When gaseous BBr3 (name: boron tribromide) is calculated with binary-encounter-Bethe (BEB) theory on G0W0 levels//ωB97X-D3(BJ) (remark: not checked against measurements), the electron-impact ionization rate coefficient (Maxwellian electrons, kT = 2 eV) is 3.8e-16 m³/s, the electron-impact ionization rate coefficient (Maxwellian electrons, kT = 3 eV) is 3.3e-15 m³/s, the electron-impact ionization rate coefficient (Maxwellian electrons, kT = 5 eV) is 2.2e-14 m³/s and the electron-impact ionization rate coefficient (Maxwellian electrons, kT = 10 eV) is 1.1e-13 m³/s.

When the reaction AlH(Me-amd)* → AlH* + Me-amd* on Al/Cu-terminated η2-CuAl(001) (axes b < c < a) (Me-amd: N,N'-dimethylacetamidinate) is calculated with optB88-vdW//rev-vdW-DF2 (remark: the same calculation in rev-vdW-DF2 missed its lab check), the activation barrier from the adsorbed reactant is 0.84 eV.

When N$_\text{i}$ in m-ZrO$_2$ (μ$_{tot}$(q = 0) = 1 μB, μ$_{tot}$(q = -1) = 0 μB, q = 0 in a metastable atomic configuration) is calculated with DD-r2SCAN (remark: one charge is never the lowest (negative U); the host also self-traps holes; such barriers missed their lab check, and real ones can be far lower), the Marcus capture barrier (hole capture at charge -1) is 0.28 eV.

When F migration by the interstitial mechanism in MoN [Pnma] (in the fastest direction, along [010], under 1 bar each of HF and H2, as if the solution stayed dilute and no compound formed) is calculated with RPBE + harmonic transition-state theory on rescaled r2SCAN geometries and vibrations (remark: not checked against measurements; the defect's cell may have distorted, which slightly raises its energy; the small cell strains the saddle, raising its energy), the log10 of the permeability in atoms/(m s) (100 °C) is -69.1, the log10 of the permeability in atoms/(m s) (400 °C) is -30.7 and the log10 of the permeability in atoms/(m s) (800 °C) is -12.8.

When the reaction Ru(cyclo[CH2CHCHCHCHCH])* → Ru* + cyclo[CH2CHCHCHCHCH]* on Al/Ru-terminated RuAl(110) is calculated with optB88-vdW//rev-vdW-DF2 (remark: the same calculation in rev-vdW-DF2 missed its lab check; an adsorbate's ring lies on the surface, and has nearly left its metal; DFT didn't follow the whole path; further bonds break past the saddle), the activation barrier from the adsorbed reactant is 1.30 eV.

When beryllium-doped SiGe (F-43m) with a dopant concentration of 3.7×10²⁰ atoms/cm³ (1.56% of the silicon replaced) (chemically ordered alloy, periodic neutral impurities, r2SCAN lattice of the undoped host, spin-orbit coupling neglected) is calculated with TASK on r2SCAN geometries (remark: not checked against measurements), the shift of the valence band edge on doping (aligned at the host's cores) is 0.126 eV, the spectral weight kept by the valence band edge is 93 %, the share of the valence band edge on Be is 2.0 %, the shift of the conduction band edge on doping (aligned at the host's cores) is 0.050 eV, the spectral weight kept by the conduction band edge is 99 % and the share of the conduction band edge on Be is 0.2 %.

When gaseous W(O)Et4 (name: tetraethyloxotungsten) is calculated with binary-encounter-Bethe (BEB) theory on Hartree-Fock orbitals with an ωB97M-V threshold (remark: not checked against measurements), the peak total electron-impact ionization cross section is 28.0 Å² and the electron energy at the peak of the ionization cross section is 76 eV.

When an O atom (bonded to 2 Ga and 1 Zn; 2.64 Å from the defect) at an O vacancy holding one H (charge -1; as H on metal; the missing O was bonded to 1 In, 1 Ga and 2 Zn; nearest metals Ga at 1.8 Å, Zn at 1.8 Å, In at 2.4 Å, Zn at 2.4 Å and Ga at 2.6 Å) in amorphous indium gallium zinc oxide with an atomic ratio of In:Ga:Zn = 3:2:1 is calculated with LAK on r2SCAN geometries (remark: such values missed their lab check; a learned potential made the glass; it may ionize in a larger cell; metals trap two of the electrons, and in HSE06 such forms are almost never as stable as charge +1), the quadrupole coupling C_Q of ¹⁷O is 4.65 MHz.